Q: What does rev-vdW-DF2 give for hafnium incorporated at one aluminum lattice site in the surface plane of Al-terminated gamma-phase TiAl(110) (indices given with respect to the four-atom unit cell) (remark: this method missed its lab check on pure metals)?
A: The substitution energy (Hf taken from solid Hf, Al returned to solid Al) is 1.13 eV and the segregation energy (from the like site 5.5 Å deep, negative if this site is favored) is -0.24 eV.